Simulation summary

Task: estimate the LDA result for the (100) surface of TiVW (space group P4/nmm) (6.2 Å film) (remark: doubtful: it includes the strain energy of another functional's geometry).
Answer: specific surface energy 3.11 J m-2

Task: estimate the r2SCAN+D3(BJ) result for the (010) surface of Ba2CaUO6 (space group P21/c) (12.2 Å film).
Answer: specific surface energy 1.33 J m-2

Task: estimate the HSE06 result for the (110) facet of tetragonal TiSc₂As₃ (space group I4/mmm, no. 139) (8.0 Å thick) (remark: doubtful: it includes the strain energy of another functional's geometry).
Answer: specific surface energy 0.63 J m-2

Q: What does HSE06 give for the (010) surface of YbFeGe (space group C2/m) (4.1 Å film) (remark: doubtful: it includes the strain energy of another functional's geometry)?
A: The specific surface energy is 1.00 J m-2.

Task: estimate the LDA result for the (101) facet of tetragonal Tl₂SeBr₆ (space group I4/m, no. 87) (11.8 Å thick) (remark: doubtful: it includes the strain energy of another functional's geometry).
Answer: specific surface energy 0.10 J m-2

Task: estimate the PBEsol result for the (112̄0) facet of rhombohedral Sr₂SbBr (space group R3̄m, no. 166) (7.1 Å thick).
Answer: specific surface energy 0.63 J m-2

Q: What does HSE06 give for the (010) surface of FePt3Ni4 (space group Immm) (3.7 Å film) (remark: doubtful: it includes the strain energy of another functional's geometry)?
A: The specific surface energy is 1.95 J m-2.

Task: estimate the HSE06 result for the (112̄0) facet of rhombohedral HfYN₂ (space group R3̄m, no. 166) (4.9 Å thick) (remark: doubtful: it includes the strain energy of another functional's geometry).
Answer: specific surface energy 2.83 J m-2

Task: estimate the SevenNet-l3i5 (machine-learned potential) result for the (100) facet of orthorhombic GaPd₂Y (space group Pnma, no. 62) (3.6 Å thick).
Answer: specific surface energy 1.09 J m-2

Task: estimate the LDA result for the (010) facet of monoclinic ZrSc₅Sb₆ (space group C2/m, no. 12) (18.4 Å thick) (remark: doubtful: it includes the strain energy of another functional's geometry).
Answer: specific surface energy 1.28 J m-2

Q: What does r2SCAN give for the (001) facet of monoclinic Ta₂Y₂C₃ (space group C2/m, no. 12) (10.9 Å thick)?
A: The specific surface energy is 1.90 J m-2.

Task: estimate the PBEsol result for the (110) facet of monoclinic RhRu₅Ta₆ (space group C2/m, no. 12) (8.1 Å thick).
Answer: specific surface energy 3.26 J m-2

Task: estimate the r2SCAN+D3(BJ)-ATM+SOC result for the (101̄0) facet of hexagonal Ga₂IrBa (space group P6₃/mmc, no. 194) (7.4 Å thick).
Answer: specific surface energy 1.12 J m-2

Task: estimate the PET-OMAD-S (machine-learned potential) result for the (101̄0) facet of trigonal PdIr₅ (space group P3̄m1, no. 164) (4.7 Å thick).
Answer: specific surface energy 2.86 J m-2

Q: What does r2SCAN+D3(BJ) give for the (001) facet of monoclinic IrK₂O₄ (space group C2/m, no. 12) (5.8 Å thick) (remark: doubtful: it includes the strain energy of another functional's geometry)?
A: The specific surface energy is 0.56 J m-2.

Q: What does PET-MAD-S 1.6 (machine-learned potential) give for the (001) surface of Mg5In2Sn2 (space group C2/m) (6.2 Å film)?
A: The specific surface energy is 0.65 J m-2.

Q: What does N12-SX give for the (11-20) surface of Ca2Cu2PAs (space group P-6m2) (4.1 Å film) (remark: doubtful: it includes the strain energy of another functional's geometry)?
A: The specific surface energy is 1.06 J m-2.

Q: What does PBEsol give for the (001) surface of Cr2TeO6 (space group P42/mnm) (9.1 Å film)?
A: The specific surface energy is 0.74 J m-2.

Task: estimate the PET-MAD-S 1.6 (machine-learned potential) result for the (010) surface of PdSnS (space group Pca21) (18.3 Å film).
Answer: specific surface energy 0.87 J m-2

Task: estimate the MACE-MPA-0 (machine-learned potential) result for the (112̄0) facet of rhombohedral Al₂NiSr (space group R3̄m, no. 166) (10.4 Å thick).
Answer: specific surface energy 0.99 J m-2

Task: estimate the LDA result for the (110) facet of tetragonal ZnNiY₂ (space group P4/mmm, no. 123) (9.7 Å thick) (remark: doubtful: it includes the strain energy of another functional's geometry).
Answer: specific surface energy 1.24 J m-2

Task: estimate the SevenNet-l3i5 (machine-learned potential) result for the (010) facet of orthorhombic Rh₅V (space group Cmmm, no. 65) (22.5 Å thick).
Answer: specific surface energy 1.76 J m-2

Q: What does HISS give for the (010) surface of Cs2WO2F4 (space group C2/m) (12.3 Å film) (remark: doubtful: it includes the strain energy of another functional's geometry)?
A: The specific surface energy is 0.17 J m-2.

Task: estimate the N12 result for the (100) facet of orthorhombic ZrHf₂N (space group Cmmm, no. 65) (7.2 Å thick) (remark: doubtful: it includes the strain energy of another functional's geometry).
Answer: specific surface energy 2.03 J m-2